compound, space group, case, theory, theoretical band gap [eV]
triclinic MgSi, No. 2, "(010) surface, 17.3 Å thick film", DFT-r2SCAN, 0.00